Calculated properties

We ran HISS on a Ge dangling bond back-bonded to three Ge atoms near the GeO₂/Ge(001) interface (1.5 Å into the Ge from interface 2, total charge 0, reaction: Ge-H + H′2 → Ge-H′ + HH′) (remark: one path at one site in one model; more than one step, with one saddle converged; not checked against measurements) and found that its saddle-point energy measured from the neutral passivated site and a gas-phase H₂ molecule at infinite separation is 2.45 eV.
We ran r²SCAN on near-interfacial V_O defect with one H atom added, a-Al₂O₃ on a-InGa₃Zn₂O₈ (2.0 Å into the amorphous Al2O3 from interface 1) (remark: one site in one model; the defect moves or rebonds away from this site; an unsure charge correction; a lower structure may be missing; the passivant doesn't stay bonded at the defect; binding against interstitial H probably comes from the glass's unlike sites, not an attraction; includes a wider rearrangement of the stack; not checked against measurements) and found that its H binding energy relative to interstitial H 4.1 Å into a-Al₂O₃, positive if bound, EF at midgap of a-InGa₃Zn₂O₈ is 0.39 eV.
When the vapor-phase ligand metathesis of Nb(CH₃O)₅ with Zn(C₂H₅)₂ giving Nb(C₂H₅)(CH₃O)₄ and Zn(C₂H₅)(CH₃O) is calculated with ωB97M-V on a saddle from the learned potential OrbMol-v2 (remark: not checked against measurements; DFT didn't confirm this saddle), the singlet TS electronic energy with respect to the isolated reactants is -51.3 kJ mol⁻¹.
We ran DD-RSH-CAM on Gd on Y's site in rhombohedral YOF (R-3m) (remark: the carriers may be the host's own; a further charge may be stable) and found that its max. stable charge state q is 0.00 e.
When the ligand transfer F* + TaCl5 → Cl* + TaFCl4, which hands Cl to a top Al atom (originally bonded to 3 O and 3 F) on surface-fluorinated α-Al₂O₃(0001), 15.3 F nm⁻² (1.37 nm² cell) is calculated with ωB97M-V//r2SCAN+rVV10 (remark: not checked against measurements; a surface atom is also pulled from its site), the E(adsorbed products) − E(separated reactants) is 1.62 eV.
When a Ga atom (bonded to 4 O; 3.16 Å from the defect) at an O vacancy holding one H (charge +1; as H on metal; the missing O was bonded to 2 Ga and 1 Zn; nearest metals Ga at 1.6 Å, Zn at 2.3 Å, Ga at 2.8 Å, Ga at 2.8 Å and Ga at 3.2 Å) in a-GaZnO (Ga:Zn = 5:1) is calculated with HSE06 on r2SCAN geometries (remark: such values missed their lab check; a learned potential made the glass), the ⁷¹Ga quadrupole coupling constant (C_Q) is -11.8 MHz.
We ran HSE06 on r2SCAN geometries on an O atom (bonded to 1 In and 3 Zn; to 4 Zn without the defect; 3.04 Å from the defect) at an O vacancy holding two H (charge 0; as two H on metals; the missing O was bonded to 1 Ga and 3 Zn; nearest metals Zn at 1.9 Å, Zn at 2.0 Å, Zn at 2.5 Å, Ga at 3.2 Å and Zn at 3.3 Å) in a-In–Ga–Zn–O with cation ratio In:Ga:Zn = 2:1:3 (remark: such values missed their lab check; a learned potential made the glass) and found that its ¹⁷O quadrupole coupling constant (C_Q) is -2.63 MHz.
When SiC (F-43m) (under a constant hydrostatic pressure of 4 GPa, in tension along [100], other stresses relaxed, stress and strain counted from the hydrostatic state) is calculated with RPBE, the σ_true (tension, ε = 15%) is 53.3 GPa, the σ_true (tension, ε = 17.5%) is 61.5 GPa, the σ_true (tension, ε = 20%) is 69.2 GPa, the σ_true (tension, ε = 22.5%) is 76.1 GPa, the σ_true (tension, ε = 25%) is 82.1 GPa and the σ_true (tension, ε = 27.5%) is 87.1 GPa.
When an excess chlorine atom in a-Ru₈₀P₂₀ (in one cell, at the most stable site, with nearby atoms Ru 2.31, Ru 2.34, Ru 2.38, Ru 2.47, Ru 2.56, Ru 2.79 Å away, without zero-point energy) is calculated with RPBE on rescaled r2SCAN geometries (remark: not checked against measurements; a most stable site has a host atom moved to another place, and a lower one may have been missed; a learned potential made the glass), the dissolution energy per atom from gaseous Cl₂ at the most stable site is 1.92 eV.
We ran r²SCAN on an O atom (bonded to 3 In and 1 Zn; 3.49 Å from the defect) at interstitial H (charge -1; as a hydroxyl; nearest metals In at 2.5 Å, In at 2.5 Å, In at 2.7 Å, Zn at 2.8 Å and In at 2.9 Å) in a-InZnO (In:Zn = 1:1) (remark: such values missed their lab check; a learned potential made the glass; it may ionize in a larger cell; metals trap two of the electrons, and in HSE06 such forms are almost never as stable as charge +1) and found that its ¹⁷O quadrupole coupling constant (C_Q) is 1.94 MHz and its η (EFG) is 0.75.
When gaseous SiF3(OCH2CF3) (name: trifluoro(2,2,2-trifluoroethoxy)silane) is calculated with binary-encounter-Bethe (BEB) theory on G0W0 levels//ωB97X-D3(BJ) (remark: not checked against measurements), the 200 eV total electron ionisation (EI) cross-section is 12.7 Å², the 500 eV total electron ionisation (EI) cross-section is 8.37 Å² and the 1000 eV total electron ionisation (EI) cross-section is 5.32 Å².
We ran GGA-PBEsol on a C–vacancy defect pair (Cᵢ–V_Sc) in scandium trialuminide (Pm-3m) (remark: not checked against measurements; probably only metastable against splitting into two defects) and found that its ΔEf relative to the most stable C site (Al-rich limit set by E_f = 0 for a native defect) is 0.24 eV, its ΔEf relative to the most stable C site (Sc-rich limit set by E_f = 0 for a native defect) is 2.77 eV and its formation energy relative to the most stable C site, at the midpoint of the chemical potential range is 1.51 eV.
We ran rev-vdW-DF2 on Ga_Sn in a puckered SnSe single layer without substrate and found that its equilibrium charge state at midgap is -1 e.
When a bilayer of SnSSe (Se-Sn-S from the bottom) on HfSe₂ in AbC BaC stacking (sites lettered from the bottom, anions in capitals, strained to a common lattice) is calculated with rev-vdW-DF2 with spin-orbit coupling (remark: not checked against measurements), the absolute Γ-point VBM position (referenced to the vacuum above) is -5.914 eV, the layer 1 character of the valence-band maximum (bottom layer = 1) is 99 %, the layer 2 character of the valence-band maximum (bottom layer = 1) is 1 %, the conduction band minimum at M relative to the top vacuum level is -5.711 eV, the layer-projected weight of the conduction band minimum (CBM) on layer 1 from the bottom is 50 % and the layer-projected weight of the conduction band minimum (CBM) on layer 2 from the bottom is 50 %.
When an Au atom inserted into amorphous Ir₄₅Ta₅₅ (relaxed from the largest voids, mean over sites) is calculated with PBEsol on r2SCAN geometries (remark: the same calculation in r2SCAN missed its lab check; a learned potential made the glass; single hops understate the barrier to diffusion), the energy barrier of the most facile single hop is 1.75 eV.
When a freestanding (100)-oriented HfO₂ thin film 6 cation layers thick, cut from the ferroelectric orthorhombic Pca2_1 phase (polar axis c, 1×2 cell, bare, doped with 1 Y for Hf and 1 interstitial H per 51 Å² cell, dopants in the second cation layer) is calculated with r2SCAN+rVV10 (remark: not checked against measurements; includes a move of the H to the surface), the mean change on doping in the bond vectors of cation layer 1, counted from the face near the dopants is 0.16 angstrom, the mean change on doping in the bond vectors of cation layer 2, counted from the face near the dopants is 0.11 angstrom, the mean change on doping in the bond vectors of cation layer 3, counted from the face near the dopants is 0.05 angstrom, the mean change on doping in the bond vectors of cation layer 4, counted from the face near the dopants is 0.01 angstrom, the mean change on doping in the bond vectors of cation layer 5, counted from the face near the dopants is 0.01 angstrom and the mean change on doping in the bond vectors of cation layer 6, counted from the face near the dopants is 0.00 angstrom.